DFT results

| compound | space group | system | functional | maximum first-shell bond length around tantalum [Å] | (100) out-of-plane strain [%] |
|---|---|---|---|---|---|
| orthorhombic TaNb₅N₆ | No. 25 | +0.5% biaxial strain in the (100) plane | DFT (PBEsol) | 2.213 | -0.363 |